First-principles data

elpasolite Rb<sub>2</sub>NaScF<sub>6</sub> by r2SCAN meta-GGA → net moment 0.00 μB/atom
chalcopyrite CdSnP<sub>2</sub> (I-42d) by HSE06 hybrid DFT → calculated least direct gap 1.20 eV, calculated band gap with spin-orbit coupling 1.19 eV; vs experiment: band gap = 1.17 eV (chalcopyrite), band gap = 1.17 eV (chalcopyrite, 298 K, direct)
half-Heusler ZrIrAs (F-43m) by the RPA on a second structure type (on r2SCAN's orbitals) → relative energy of the ZrBeSi-type form by the RPA 231 meV per atom, absolute RPA energy difference from the ZrBeSi-type form 231 meV per atom
iron iridium boride (FeIr<sub>10</sub>B<sub>3</sub>) (Fm-3m) by r2SCAN meta-GGA → shear modulus 81 GPa, Young's modulus 225 GPa
GeI3 (Pnma), (211) surface by r2SCAN+rVV10 → surface energy 0.13 J/m2
potassium magnesium chloride (K<sub>3</sub>Mg<sub>2</sub>Cl<sub>7</sub>) (I4/mmm) by r2SCAN meta-GGA → energy of formation -2.22 eV/atom
TiCrC2 (R-3m) by DFT (PBEsol) → volume 8.9 Å³/atom
CdGeO<sub>3</sub> ilmenite(0001) slab by r2SCAN meta-GGA → ionization energy 5.81 eV
V<sub>2</sub>SnC MAX phase by r2SCAN meta-GGA (remark: the magnetic order is undecided) → net moment 0.00 μB/atom
ScTiO (P4/nmm) by r2SCAN meta-GGA → largest atomic moment 0.59 μB, magnetisation 0.00 T, size of the spin polarisation at Fermi level 0.00 %, lead of parallel spins over the best other order -32 meV per magnetic atom
indium oxide (In<sub>3</sub>O<sub>4</sub>) (Fd-3m) by r2SCAN meta-GGA → calculated band gap 0.00 eV
Er-Mn-Bi compound Er<sub>6</sub>MnBi<sub>2</sub> (P-62m) by r2SCAN+DMFT at 600 K with a fixed double counting, paramagnetic (remark: 4f levels left out; 4f moments left out) → paramagnet's gap by DMFT 0.0 eV, mass enhancement by DMFT 1.10, electronic heat capacity coefficient γ by DMFT, per formula unit 10.5 mJ/(mol K²), largest instantaneous local moment along one axis by DMFT 2.32 μB, paramagnet's largest lasting local moment along one axis by DMFT 0.50 μB